| compound | case | method | remark | Ti 2p3/2 core-level shift with respect to the substrate line [eV] |
|---|---|---|---|---|
| chlorinated rutile TiO2(110), with 2.6 terminal Cl and 2.6 bridging Cl per nm² | surface Ti atom (bonded to 5 O, and to S of the adsorbate; 2.6 Å below the adsorbate-free surface's top heavy atom) beside intact adsorbed EtSH, coverage 0.87 per nm² | HSE06 ΔSCF on r2SCAN+rVV10 geometries | its lab check passed, but had no case like this; the substrate's Ti line converged slowly; less sure, as electrons probably drifted into a level that the hole pulls down; less sure for a transition metal in a compound | -0.21 |
| clean TiN(100) | surface Ti atom (bonded to 5 N, and to N of the adsorbate; 0.1 Å below the adsorbate-free surface's top heavy atom) beside the adsorbed product of the step SiH2(NHtBu)2 → SiH2(NHtBu)* + NHtBu*, coverage 0.86 × 10¹⁴ cm⁻² | RPBE ΔSCF on r2SCAN+rVV10 geometries | its lab check passed, but had no case like this; the program warned about the relaxation's electronic state; the product may have lower forms | -0.02 |